Simulation summary

We ran PET-OMat-S (machine-learned potential) on CaGaSbS [R3m] and found that its bulk elastic modulus is 39 GPa.